When the (211) face of OF2 [Aea2, no. 41] is calculated with r²SCAN+rVV10, the surface energy is 0.09 J/m2.
We ran r²SCAN on the (203) face of ZnSiS3 [P4_2/mnm, no. 136] (remark: perhaps lowered by a distortion) and found that its surface energy is 0.42 J/m2.
We ran r²SCAN+rVV10 on the (001) face of BeGeN2 [P-4m2, no. 115] and found that its surface energy is 2.84 J/m2.
We ran GGA-PBEsol on the (110) face of Cu4BaTe2 [Cmmm, no. 65] and found that its surface energy is 0.44 J/m2.
We ran r²SCAN on the (0001) face of SnGa5KP6 [P3m1, no. 156] (remark: may be polar) and found that its surface energy is 0.61 J/m2.
We ran r²SCAN on the (110) face of BeMnB3 [P2/m, no. 10] and found that its surface energy is 2.12 J/m2.
We ran r²SCAN on the (112) face of In3AuRh2Ti3Mg2 [I-4m2, no. 119] and found that its surface energy is 1.32 J/m2.
When the (110) face of NbSiO4 [I4_1/amd, no. 141] is calculated with r²SCAN, the surface energy is 1.12 J/m2.